First-principles data

Cd2ZnCl6 (space group P-3m1), +4.5% uniaxial strain along [11-20], other dimensions held | DFT (PBE) (remark: doubtful) | hole effective mass (harmonic mean over directions): 1.925 m_0
KTlAl2Cl8 (space group Cmmm) | vdW-DF-cx (remark: doubtful) | hole effective mass (harmonic mean over directions): 2.362 m_0
Ge2Si3 (space group C2/m) | DFT (PBEsol) | hole effective mass (harmonic mean over directions): 0.164 m_0
monoclinic Ga$_2$AlSbAs$_2$ (space group Cm, monoclinic), (001)-plane biaxial strain: -1% | SCAN | hole effective mass (harmonic mean over directions): 0.125 m_0
Sn2S3Se (space group P3m1), -1% biaxial strain in the (0001) plane | PBE+D3(BJ) (remark: doubtful: the gap is so narrow that the bands may be inverted) | hole effective mass (harmonic mean over directions): 0.554 m_0
rhombohedral AlIn$_3$PSb$_3$ (space group R3m, rhombohedral) | DFT (PBEsol) (remark: doubtful: the gap is so narrow that the bands may be inverted) | hole effective mass (harmonic mean over directions): 0.479 m_0
tetragonal potassium zinc oxide (K$_2$Zn$_6$O$_7$) (space group P4$_2$/mnm, tetragonal), (001)-plane biaxial strain: -2.4% | DFT (r2SCAN) (remark: doubtful) | hole effective mass (harmonic mean over directions): 1.457 m_0
Mg2GeO4 (space group Fd-3m), +2% biaxial strain in the (110) plane, other dimensions held | DFT (PBEsol) (remark: doubtful) | hole effective mass (harmonic mean over directions): 0.944 m_0
rhombohedral titanium ruthenium oxide (TiRuO$_3$) (space group R3c, rhombohedral), under an applied pressure of 2.5 GPa | DFT (r2SCAN) | hole effective mass (harmonic mean over directions): 1.037 m_0
KMgBiH₆ (space group P3m1) | DFT (PBEsol) | hole effective mass (harmonic mean over directions): 0.940 m_0
tetragonal rubidium potassium manganese fluoride (RbKMnF$_4$) (space group I4mm, tetragonal), (100)-plane biaxial strain: +3% | DFT (LDA) | hole effective mass (harmonic mean over directions): 1.354 m_0 | max. atomic spin moment m$_s$: 4.877 μ_B
gold chloride (AuCl), free-standing 2D crystal, both in-plane lattice constants changed by -1% | SCAN (remark: doubtful) | hole effective mass (harmonic mean over directions): 0.329 m_0